DFT results

## Y6Ge2SbS3 (space group C2/m)
DFT-r2SCAN results
colour CIELAB (L*): 65
colour CIELAB (a*): 1
colour CIELAB (b*): 0.00
colour CIELAB (C*): 1